DFT results

At the HSE06 level, monoclinic Y₆SiTe₃S₂ (C2/m) shows a D(E) averaged from about 0.4 eV below to about 0.4 eV above EF of 0.319 states/eV per atom.